Calculated properties

- Mg4Au3Sn (space group R-3m): r²SCAN density of electronic states g(E) within roughly 0.2 eV on either side of the Fermi level 0.280 states/eV per atom
- AlCuAgCo (space group Pmmm), using the PtAgCuAl cell parameters: SCAN density of electronic states g(E) within roughly 0.2 eV on either side of the Fermi level 0.326 states/eV per atom, average electron speed at the Fermi level 7.492 10⁵ m/s, spin polarisation of the electronic states near the Fermi level -8.62 %, maximum site-projected spin moment 1.827 μ_B
- Au5Pt (space group P2/m): GGA-PBEsol density of electronic states g(E) within roughly 0.2 eV on either side of the Fermi level 0.335 states/eV per atom
- CrPt4Pd3 (space group I4/mmm): GGA-PBEsol density of electronic states g(E) within roughly 0.2 eV on either side of the Fermi level 1.414 states/eV per atom, spin polarisation of the electronic states near the Fermi level 27.84 %, maximum site-projected spin moment 2.428 μ_B
- D019 Co3W, +1.6% biaxial strain in (10-10), no Poisson relaxation: HSE06 density of electronic states g(E) within roughly 0.2 eV on either side of the Fermi level 0.427 states/eV per atom, spin polarisation of the electronic states near the Fermi level 54.92 %, maximum site-projected spin moment 1.487 μ_B
- Zn2Cu2Pd (space group R-3m): LDA density of electronic states g(E) within roughly 0.2 eV on either side of the Fermi level 0.229 states/eV per atom
- rock-salt TiC (space group Fm-3m), +0.5% uniaxial strain along [110]: r²SCAN density of electronic states g(E) within roughly 0.2 eV on either side of the Fermi level 0.127 states/eV per atom, E_strain 0.320 meV/atom, uniaxial tensile stress (negative in compression) 2.206 GPa
- Cu2BaP2 (space group I4/mmm), (100) plane strained biaxially by +2.4%: GGA-PBEsol density of electronic states g(E) within roughly 0.2 eV on either side of the Fermi level 0.489 states/eV per atom, E_strain 9.576 meV/atom, direction-averaged in-plane stress σip (positive for tension) 3.417 GPa
- MnGdSi (space group P4/nmm), (100) plane strained biaxially by -0.5%: GGA-PBEsol density of electronic states g(E) within roughly 0.2 eV on either side of the Fermi level 0.661 states/eV per atom, spin polarisation of the electronic states near the Fermi level -3.37 %, maximum site-projected spin moment 6.908 μ_B, E_strain 0.451 meV/atom, direction-averaged in-plane stress σip (positive for tension) -0.582 GPa
- AlLu4Mg3 (space group P4/mmm): r²SCAN+D3(BJ)+SOC density of electronic states g(E) within roughly 0.2 eV on either side of the Fermi level 0.707 states/eV per atom
- W2GaC (space group R3m), on the lattice of Nb2GaC: r²SCAN density of electronic states g(E) within roughly 0.2 eV on either side of the Fermi level 0.620 states/eV per atom, average electron speed at the Fermi level 4.912 10⁵ m/s, polycrystalline shear modulus in the Voigt-Reuss-Hill approximation 69.59 GPa, isotropic Young's modulus in the Voigt–Reuss–Hill (VRH) scheme 177.2 GPa, elastic modulus C11 222.0 GPa, elastic modulus C12 68.86 GPa
- Ag8Al (space group I4/mmm), on the lattice of Ag8Pb: r²SCAN (remark: doubtful) density of electronic states g(E) within roughly 0.2 eV on either side of the Fermi level 0.317 states/eV per atom
- ZrNiAs (space group Cmcm), -1.6% biaxial strain in the (001) plane: LDA density of electronic states g(E) within roughly 0.2 eV on either side of the Fermi level 0.713 states/eV per atom
- AuRuTi4 (space group P4/mmm), using the Zr4RuAu cell parameters: AM05 density of electronic states g(E) within roughly 0.2 eV on either side of the Fermi level 0.847 states/eV per atom
- PdPt2IrSi4 (space group Pm), (010) plane strained biaxially by -1%: WC density of electronic states g(E) within roughly 0.2 eV on either side of the Fermi level 0.237 states/eV per atom
- Co3Mo2 (space group R-3m), using the Fe2Co3 cell parameters: r²SCAN density of electronic states g(E) within roughly 0.2 eV on either side of the Fermi level 0.836 states/eV per atom, spin polarisation of the electronic states near the Fermi level -11.09 %, maximum site-projected spin moment 1.657 μ_B
- VSe (space group P63/mmc): PBEsol+SOC (remark: not the ground state) density of electronic states g(E) within roughly 0.2 eV on either side of the Fermi level 1.000 states/eV per atom, maximum site-projected spin moment 2.296 μ_B, maximum on-site orbital magnetic moment (absolute value) 0.038 μ_B
- AuPSe2 (space group Pm): PBEsol+D3 density of electronic states g(E) within roughly 0.2 eV on either side of the Fermi level 0.137 states/eV per atom
- LuPo (space group Fm-3m): r²SCAN+SOC density of electronic states g(E) within roughly 0.2 eV on either side of the Fermi level 0.659 states/eV per atom, average electron speed at the Fermi level 6.878 10⁵ m/s
- AgScGe2 (space group P4/nmm): GGA-PBEsol density of electronic states g(E) within roughly 0.2 eV on either side of the Fermi level 0.448 states/eV per atom, polycrystalline shear modulus in the Voigt-Reuss-Hill approximation 49.28 GPa, isotropic Young's modulus in the Voigt–Reuss–Hill (VRH) scheme 126.1 GPa, elastic modulus C11 148.1 GPa, elastic modulus C12 84.46 GPa, elastic modulus C13 62.51 GPa
- Ni8V (space group I4/mmm): rev-vdW-DF2 density of electronic states g(E) within roughly 0.2 eV on either side of the Fermi level 1.295 states/eV per atom, spin polarisation of the electronic states near the Fermi level -24.20 %, maximum site-projected spin moment 0.182 μ_B
- NbHfS3Te (space group P3m1), under uniaxial strain of +1.5% in the [1-100] direction, other dimensions fixed: revTPSS density of electronic states g(E) within roughly 0.2 eV on either side of the Fermi level 0.544 states/eV per atom
- BiAlS (space group Cmc21): vdW-DF density of electronic states g(E) within roughly 0.2 eV on either side of the Fermi level 0.145 states/eV per atom
- Zn4Au5Pd (space group Cmmm), using the PdAu5Cu4 cell parameters: GGA-PBEsol density of electronic states g(E) within roughly 0.2 eV on either side of the Fermi level 0.291 states/eV per atom